Simulation summary

compound; case; theory; remark; ΔE_des of the etch product [eV]
α-AlF3(01-12), five-coordinated site; reaction AlI* + 2 F* → Al vacancy + AlF2I(g) at a top Al atom (originally bonded to 5 F), A = 1.92 nm² per surface cell; ωB97M-V//r2SCAN+rVV10; "not checked against measurements; a state may be metastable"; 4.81
amorphous HfO2 with 6.7×10¹⁴ F atoms/cm²; reaction Hf(OCH3)* + 3 F* → Hf vacancy + HfF3(OCH3)(g) at a top Hf atom (originally bonded to 5 F and 1 O), A = 1.19 nm² per surface cell; RPBE//r2SCAN+rVV10; "not checked against measurements; one patch of a glass that a learned potential made; the surface is metastable, as it has a lower form"; 1.63
amorphous Al2O3 with 7.2×10¹⁴ F atoms/cm²; reaction AlCl* + 2 F* → Al vacancy + AlF2Cl(g) at a top Al atom (originally bonded to 2 O and 2 F), A = 1.11 nm² per surface cell; HSE06-D3(BJ)//r2SCAN+rVV10; "not checked against measurements; one patch of a glass that a learned potential made; the surface is metastable, as it has a lower form"; 3.24
CoCl2(10-14) surface with one added formula unit of CoCl2; reaction Co(CH3)* + Cl* → CoCl(CH3)(g) at the added Co atom (originally bonded to 4 Cl), A = 1.49 nm² per surface cell; r2SCAN+rVV10; "not checked against measurements; another spin state is close in energy"; 1.56
fluorinated bixbyite In2O3(111), F areal density 3.4 × 10¹⁴ cm⁻²; reaction In(CH3)* + 2 F* → In vacancy + InF2(CH3)(g) at a top In atom (originally bonded to 3 O and 3 F), A = 1.78 nm² per surface cell; r2SCAN+rVV10; "not checked against measurements; a state may be metastable"; 4.99
NiCl2(10-14); reaction Ni(acac)2* → Ni vacancy + Ni(acac)2(g) at a top Ni atom (originally bonded to 5 Cl), A = 1.44 nm² per surface cell; HSE06-D3(BJ)//r2SCAN+rVV10; "not checked against measurements; another spin state is close in energy"; 2.38
fluorinated (-111) surface of monoclinic ZrO2 with 18.0 F atoms per nm²; reaction Zr(NH3)2* + 4 F* → Zr vacancy + ZrF4(NH3)2(g) at a top Zr atom (originally bonded to already come out onto the surface, 6.4 Å from its site, and has 6 F), for a reconstructed variant of the surface, lateral cell area 1.33 nm²; HSE06-D3(BJ)//r2SCAN+rVV10; "not checked against measurements; includes a rearrangement of the surface; the surface has many rebuilt forms, and lower ones may exist; the surface is metastable, as it has a lower form"; 3.49
GaF3(01-12) surface with one added formula unit of GaF3; reaction Ga(hfac)3* → Ga(hfac)3(g) at the added Ga atom (originally bonded to 6 F), A = 2.01 nm² per surface cell; ωB97M-V//r2SCAN+rVV10; "not checked against measurements; a state may be metastable"; 2.47
HfF4(100) surface with one added formula unit of HfF4; reaction Hf(CH3)3* + F* → HfF(CH3)3(g) at the added Hf atom (originally bonded to 6 F), A = 1.52 nm² per surface cell; rev-vdW-DF2//r2SCAN+rVV10; not checked against measurements; 1.33
F-terminated β-Ga2O3(010) (11.6 F/nm²); reaction Ga(hfac)* + 2 F* → Ga vacancy + GaF2(hfac)(g) at a top Ga atom (originally bonded to 3 F and 2 O), A = 1.37 nm² per surface cell; HSE06-D3(BJ)//r2SCAN+rVV10; "not checked against measurements; a state may be metastable; the surface is metastable, as it has a lower form"; 4.12
(-111)-oriented β-ZrF4 surface; reaction Zr(C2H5)* + 3 F* → Zr vacancy + ZrF3(C2H5)(g) at a top Zr atom (originally bonded to 6 F), A = 1.80 nm² per surface cell; r2SCAN+rVV10; not checked against measurements; 2.82
fluorinated (10-10) facet of wurtzite-phase ZnO carrying 11.9 F per square nanometre; reaction Zn(NH3)2* + 2 F* → Zn vacancy + ZnF2(NH3)2(g) at a top Zn atom (originally bonded to 4 F and 1 O), A = 1.34 nm² per surface cell; ωB97M-V//r2SCAN+rVV10; "not checked against measurements; the surface is metastable, as it has a lower form"; 3.35